periodic (111) heterostructure of alternating BaTiO3 and CaTiO3 perovskite layers, 1/1 period, free-standing, rhombohedral R3, apc ≤ bpc ≤ cpc / LDA (remark: the same calculation in r2SCAN+rVV10 missed its lab check; the cell is polar, so this may be a frozen ferroelectric's response) / soft TO mode frequency for E ∥ a: 116 cm-1 / polar soft-mode frequency ωSM along b: 116 cm-1 / soft-mode frequency ωs in the c direction: 116 cm-1 / soft-mode fraction of the ionic dielectric tensor component ε_ion,aa: 0.13 / soft-mode dielectric strength normalised to the sum over all polar phonons (E ∥ b): 0.13 / soft-mode dielectric strength normalised to the sum over all polar phonons (E ∥ c): 0.13
(Ca, Zr) co-substituted perovskite SrTiO3 (4 Ca on Sr sites and 4 Zr on Ti sites per 8 formula units), space group P1, single quasi-random configuration, relaxed stress-free cell, referred to pseudocubic axes a ≤ b ≤ c / PBEsol (remark: the same calculation in r2SCAN+rVV10 missed its lab check; the perovskite cell's tilts and polarity may come from its cation order; the cell is polar, so this may be a frozen ferroelectric's response; omits the quantum motion that keeps real SrTiO3 non-polar) / soft TO mode frequency for E ∥ a: 86 cm-1 / polar soft-mode frequency ωSM along b: 101 cm-1 / soft-mode frequency ωs in the c direction: 101 cm-1 / soft-mode fraction of the ionic dielectric tensor component ε_ion,aa: 0.17 / soft-mode dielectric strength normalised to the sum over all polar phonons (E ∥ b): 0.15 / soft-mode dielectric strength normalised to the sum over all polar phonons (E ∥ c): 0.15
8-formula-unit perovskite SrZrO3 cell containing 1 Sc and 1 Ta in place of Zr atoms, lowest-energy configuration found, zero stress, space group P-1, pseudocubic axes with a ≤ b ≤ c / r²SCAN+rVV10 (remark: this method missed its lab check) / soft TO mode frequency for E ∥ a: 227 cm-1 / polar soft-mode frequency ωSM along b: 142 cm-1 / soft-mode frequency ωs in the c direction: 160 cm-1 / soft-mode fraction of the ionic dielectric tensor component ε_ion,aa: 0.18 / soft-mode dielectric strength normalised to the sum over all polar phonons (E ∥ b): 0.12 / soft-mode dielectric strength normalised to the sum over all polar phonons (E ∥ c): 0.17
perovskite-phase BaZrO3 with Si occupying 1 of the Zr sites in 8 formula units, stress-free, space group Cm, pseudocubic axes a ≤ b ≤ c / r²SCAN+rVV10 (remark: this method missed its lab check; functionals disagree on how polar it is; the cell is polar, so this may be a frozen ferroelectric's response; its symmetry isn't settled) / soft TO mode frequency for E ∥ a: 119 cm-1 / polar soft-mode frequency ωSM along b: 119 cm-1 / soft-mode frequency ωs in the c direction: 119 cm-1 / soft-mode fraction of the ionic dielectric tensor component ε_ion,aa: 0.15 / soft-mode dielectric strength normalised to the sum over all polar phonons (E ∥ b): 0.15 / soft-mode dielectric strength normalised to the sum over all polar phonons (E ∥ c): 0.20
periodic (111) heterostructure of alternating SrTiO3 and BaZrO3 perovskite layers, 2/2 cation-layer repeat, stress σ = 0, SG P1, axes apc ≤ bpc ≤ cpc / PBEsol (remark: the same calculation in r2SCAN+rVV10 missed its lab check; functionals disagree on how polar it is; the cell is polar, so this may be a frozen ferroelectric's response; omits the quantum motion that keeps real SrTiO3 non-polar) / soft TO mode frequency for E ∥ a: 32 cm-1 / polar soft-mode frequency ωSM along b: 36 cm-1 / soft-mode frequency ωs in the c direction: 32 cm-1 / soft-mode fraction of the ionic dielectric tensor component ε_ion,aa: 0.27 / soft-mode dielectric strength normalised to the sum over all polar phonons (E ∥ b): 0.37 / soft-mode dielectric strength normalised to the sum over all polar phonons (E ∥ c): 0.32
TiO2 (anatase, 16 f.u.) with Nd on 1 of the Ti sites and F on 1 of the O sites, stress-free P1 structure, lowest-energy arrangement identified, parent anatase axes, a ≤ b / r²SCAN+rVV10 (remark: this method missed its lab check; the cell is polar, so this may be a frozen ferroelectric's response) / soft TO mode frequency for E ∥ a: 255 cm-1 / polar soft-mode frequency ωSM along b: 241 cm-1 / soft-mode frequency ωs in the c direction: 315 cm-1 / soft-mode fraction of the ionic dielectric tensor component ε_ion,aa: 0.53 / soft-mode dielectric strength normalised to the sum over all polar phonons (E ∥ b): 0.31 / soft-mode dielectric strength normalised to the sum over all polar phonons (E ∥ c): 0.15
RP-type layered perovskite Ba5Sn4O13, stress-free I4/mmm structure, axes of the undistorted Ruddlesden-Popper cell, a ≤ b / PBEsol (remark: the same calculation in r2SCAN+rVV10 missed its lab check; its symmetry isn't settled) / soft TO mode frequency for E ∥ a: 120 cm-1 / polar soft-mode frequency ωSM along b: 120 cm-1 / soft-mode frequency ωs in the c direction: 131 cm-1 / soft-mode fraction of the ionic dielectric tensor component ε_ion,aa: 0.44 / soft-mode dielectric strength normalised to the sum over all polar phonons (E ∥ b): 0.44 / soft-mode dielectric strength normalised to the sum over all polar phonons (E ∥ c): 0.39
rock-salt SrO supercell with 2 of its 16 Sr atoms replaced by Be, single SQS, zero stress, space group P-1, pseudocubic axes a ≤ b ≤ c / r²SCAN+rVV10 (remark: this method missed its lab check) / soft TO mode frequency for E ∥ a: 215 cm-1 / polar soft-mode frequency ωSM along b: 182 cm-1 / soft-mode frequency ωs in the c direction: 217 cm-1 / soft-mode fraction of the ionic dielectric tensor component ε_ion,aa: 0.11 / soft-mode dielectric strength normalised to the sum over all polar phonons (E ∥ b): 0.14 / soft-mode dielectric strength normalised to the sum over all polar phonons (E ∥ c): 0.29
1 Sc_Mg + 1 Li_Mg in 16-formula-unit rock-salt MgO, lowest-energy configuration found, zero stress, space group I4/mmm, pseudocubic axes with a ≤ b ≤ c / LDA (remark: the same calculation in r2SCAN+rVV10 missed its lab check) / soft TO mode frequency for E ∥ a: 357 cm-1 / polar soft-mode frequency ωSM along b: 357 cm-1 / soft-mode frequency ωs in the c direction: 350 cm-1 / soft-mode fraction of the ionic dielectric tensor component ε_ion,aa: 0.13 / soft-mode dielectric strength normalised to the sum over all polar phonons (E ∥ b): 0.13 / soft-mode dielectric strength normalised to the sum over all polar phonons (E ∥ c): 0.27
defective BaTiO3 in the perovskite structure with 1 Ba vacancy and 1 Ti-site W per 8 f.u., lowest-energy configuration found, zero stress, space group R3m, pseudocubic axes with a ≤ b ≤ c / PBEsol (remark: the same calculation in r2SCAN+rVV10 missed its lab check; the cell is polar, so this may be a frozen ferroelectric's response) / soft TO mode frequency for E ∥ a: 67 cm-1 / polar soft-mode frequency ωSM along b: 67 cm-1 / soft-mode frequency ωs in the c direction: 67 cm-1 / soft-mode fraction of the ionic dielectric tensor component ε_ion,aa: 0.18 / soft-mode dielectric strength normalised to the sum over all polar phonons (E ∥ b): 0.18 / soft-mode dielectric strength normalised to the sum over all polar phonons (E ∥ c): 0.18
(Nd, Al) co-substituted perovskite SrTiO3 (6 Nd on Sr sites and 6 Al on Ti sites per 8 formula units), one quasi-random cell, stress-free, space group Amm2, pseudocubic axes a ≤ b ≤ c / LDA (remark: the same calculation in r2SCAN+rVV10 missed its lab check; omits the quantum motion that keeps real SrTiO3 non-polar) / soft TO mode frequency for E ∥ a: 177 cm-1 / polar soft-mode frequency ωSM along b: 158 cm-1 / soft-mode frequency ωs in the c direction: 158 cm-1 / soft-mode fraction of the ionic dielectric tensor component ε_ion,aa: 0.20 / soft-mode dielectric strength normalised to the sum over all polar phonons (E ∥ b): 0.20 / soft-mode dielectric strength normalised to the sum over all polar phonons (E ∥ c): 0.20
(Na, Ta) co-substituted perovskite CaTiO3 (4 Na on Ca sites and 4 Ta on Ti sites per 8 formula units), space group P1, single quasi-random configuration, relaxed stress-free cell, referred to pseudocubic axes a ≤ b ≤ c / PBEsol (remark: the same calculation in r2SCAN+rVV10 missed its lab check; the perovskite cell's tilts and polarity may come from its cation order; the cell is polar, so this may be a frozen ferroelectric's response) / soft TO mode frequency for E ∥ a: 76 cm-1 / polar soft-mode frequency ωSM along b: 56 cm-1 / soft-mode frequency ωs in the c direction: 94 cm-1 / soft-mode fraction of the ionic dielectric tensor component ε_ion,aa: 0.24 / soft-mode dielectric strength normalised to the sum over all polar phonons (E ∥ b): 0.34 / soft-mode dielectric strength normalised to the sum over all polar phonons (E ∥ c): 0.23